Calculated properties

* magnesium orthogermanate (I4$_1$/amd), Ni incorporated on the Mg sublattice ($\mathrm{Ni_{Mg}}$), substitution level 1/8: PBEsol+DMFT largest persistent d-electron local moment in the paramagnet 1.866 μ_B, max. instantaneous d moment 1.902 μ_B